With r²SCAN, we obtain for orthorhombic Y5SiSe4(010) (Immm, No. 71) a work function Φ of 2.7 eV.
Calculations on the (20-25) surface of rhombohedral Zr2W3Re intermetallic (R-3m, No. 166) with r²SCAN yield a work function Φ of 3.8 eV.